First-principles data

When BiNa₃Sb₂Te₆ (space group C2/m, no. 12) is calculated with DFT (r2SCAN), the average volume per atom is 32.2 Å³/atom.

When CuGa2AsTe2 (space group I-4m2) is calculated with SCAN+rVV10 (remark: doubtful: it includes the strain energy of another functional's geometry), the formation energy per atom is -0.28 eV atom⁻¹.

We ran DFT (r2SCAN) on ZnRh₂Zr (space group Fm3̄m, no. 225) (using the TiRh₂Zn cell parameters) and found that its λ is 0.098 and its mean free path of electrons at room temperature is 30.07 nm.

When CsKWO2F4 (space group Cm) is calculated with DFT (r2SCAN), the ε(0) is 8.4.

When SiAs (space group I4mm) is calculated with PET-OMat-S (machine-learned potential) (remark: without LO-TO splitting), the maximum zone-center phonon frequency (no LO-TO splitting) is 342 cm-1.

When Ni₄PdSc (space group F4̄3m, no. 216) (uniaxial strain ∥ [110]: -3%) is calculated with DFT (LDA), the D(E) averaged from about 0.2 eV below to about 0.2 eV above EF is 1.163 states/eV per atom, the strain energy is 9.412 meV/atom and the σ (uniaxial, tension positive) is -8.659 GPa.

We ran optB86b-vdW on ScZnIn2 (space group P4/mmm) and found that its D(E) averaged from about 0.2 eV below to about 0.2 eV above EF is 0.333 states/eV per atom and its mean carrier speed at the Fermi energy is 7.745 10⁵ m/s.

When Hg₂ZnAu₆Pt₃ (space group Cmm2, no. 35) is calculated with DFT (r2SCAN), the D(E) averaged from about 0.4 eV below to about 0.4 eV above EF is 0.299 states/eV per atom, the frequency of the highest optical mode at Γ in the computed cell is 164.4 cm-1 and the ΔH_mix relative to PtAu₂Zn (P4mm) and PtAu₂Hg (P4mm) is 14.30 meV/atom.